Within HSE12s, the (100) surface plane of monoclinic GaI₂ (digallium tetraiodide) [C2] (8.2 Å film) is found to have an ionization energy of 6.91 eV.
Within HSE06 hybrid DFT, the (001) surface of Mn4GeS8 [F-43m] (4.6 Å film) is found to have an ionization energy of 6.19 eV.
The (100) surface plane of monoclinic Ga₃PAs₂ [C2] (17.8 Å film) was studied in DFT-LDA, where its ionization energy equals 5.20 eV.
Within DFT (PBEsol), the (100) surface plane of tetragonal Mg₅Se₄Te [I-4m2] (4.3 Å film) is found to have an ionization energy of 5.69 eV.
The (11-20) surface plane of hexagonal SrBaO₂ [P-6m2] (7.3 Å film) was studied in DFT (PBEsol), where its ionization energy equals 1.98 eV.
The (100) surface plane of monoclinic ZnCa₂NAs [P2₁/m] (19.0 Å film) was studied in r2SCAN meta-GGA, where its ionization energy equals 2.39 eV.
The (11-20) surface plane of hexagonal SiSn [P6₃mc] (8.4 Å film, hydrogen-capped) was studied in DFT (PBEsol), where its ionization energy equals 4.75 eV.
Within r2SCAN+rVV10, the (010) surface plane of orthorhombic Ga₃NP₂ [Imm2] (5.5 Å film) is found to have an ionization energy of 5.79 eV.
Within HISS+SOC, a (001) film of BiAlO3 (about 10 Å thick (on the ordered crystal's own axes)) is found to have an ionization energy of 6.97 eV.
A free-standing 2D crystal of hexagonal Ta₃TeI₇ [P6₃mc] (1 layer) was studied in HSE06+D3(BJ) (remark: doubtful), where its ionization energy equals 5.68 eV.
Within r2SCAN+rVV10+SOC, a free-standing 2D crystal of monoclinic Bi₂SbGaTe₆ [Pm] (1 layer) (remark: doubtful) is found to have an ionization energy of 5.13 eV.
The (010) surface plane of monoclinic In₅NP₃As [Cm] (4.0 Å film) was studied in r2SCAN+D3(BJ), where its ionization energy equals 5.65 eV.
Within DFT (PBEsol), the (101) surface plane of tetragonal Al₂TeSe₄ [I4/m] (9.7 Å film) is found to have an ionization energy of 5.66 eV.
The (100) surface plane of orthorhombic SnAg₂S₂Te [Cmc2₁] (18.4 Å film) was studied in HSE06 hybrid DFT, where its ionization energy equals 5.78 eV.
The (100) surface of Pb4SnSe2Te3 [I4mm] (8.9 Å film) was studied in r2SCAN meta-GGA, where its ionization energy equals 4.62 eV.
Within r2SCAN meta-GGA, the (110) surface of ZnHfN2 [I-42d] (6.6 Å film) is found to have an ionization energy of 3.97 eV.